Computed values

* MgCdCo4O6 (space group P3m1, trigonal): GGA-PBE unit-cell edge length a 3.293 angstrom, unit-cell parameter c 16.16 angstrom, mass density 5.126 g/cm³, average nearest-neighbor distance 1.985 angstrom, minimum distance from Cd to its nearest neighbors 2.195 angstrom, distance from cadmium to the furthest atom in its first coordination sphere 2.262 angstrom